Computed values

PET-MAD-S 1.6 (machine-learned potential) gives SrGaGeH (P3m1, No. 156) (+1% biaxial strain parallel to (0001)) an E(ε) − E(0) of 1.489 meV/atom and an average of the two in-plane principal stresses (tension taken as positive) of 1.224 GPa.
PBE predicts that O3-NaRhO2 (R-3m, No. 166) (+3% biaxial strain parallel to (0001)) has an E(ε) − E(0) of 16.98 meV/atom and an average of the two in-plane principal stresses (tension taken as positive) of 8.173 GPa.
revPBE+D3(BJ) gives Ga (Cmce) (-1% uniaxial strain along [100]) (remark: doubtful) an E(ε) − E(0) of 0.013 meV/atom.
PBE+D3 predicts that SrGaSnH (P3m1, No. 156) (+4.5% [0001] uniaxial strain) has an E(ε) − E(0) of 6.407 meV/atom and an axial stress under uniaxial loading (tensile positive) of 2.032 GPa.
PW91 gives Ge (germanium) (-0.75% biaxial strain parallel to (001)) an E(ε) − E(0) of 1.058 meV/atom and an average of the two in-plane principal stresses (tension taken as positive) of -0.897 GPa.
r²SCAN gives TiMoN2 (Imm2, No. 44) (-2.4% biaxial strain parallel to (001)) an E(ε) − E(0) of 31.38 meV/atom and an average of the two in-plane principal stresses (tension taken as positive) of -21.87 GPa.
PET-OMAD-S (machine-learned potential) predicts that tetragonal platinous sulfide (+1.5% [001] uniaxial strain) has an E(ε) − E(0) of 2.126 meV/atom and an axial stress under uniaxial loading (tensile positive) of 2.346 GPa.
PBE+U gives tetragonal lead(II) titanate (-0.8% biaxial strain parallel to (001)) (remark: doubtful: it relaxed to a cell whose proportions differ from the given one's by over 8%) an E(ε) − E(0) of 1.326 meV/atom and an average of the two in-plane principal stresses (tension taken as positive) of -1.794 GPa.